At the DFT (r2SCAN) level, a (101)-oriented surface of Hf2 Sb1 Sc1 (I-4) shows a surface energy σ of 1.55 J m-2.